{"formula": "Mn₂WO₅", "sg": "C2/c, #15", "xc": "DFT-HSE06", "electronic dielectric constant": 4.99, "index of refraction (n)": 2.23, "n_max − n_min": 0.103, "optical reflectivity at photon energies below E_g": 0.146, "electronic dipole polarizability [Å³ per formula unit]": 12.9}
{"formula": "SrHfVO₅", "sg": "C2/c, #15", "xc": "DFT-HSE06", "electronic dielectric constant": 3.83, "index of refraction (n)": 1.96, "n_max − n_min": 0.086, "optical reflectivity at photon energies below E_g": 0.105, "electronic dipole polarizability [Å³ per formula unit]": 13.1}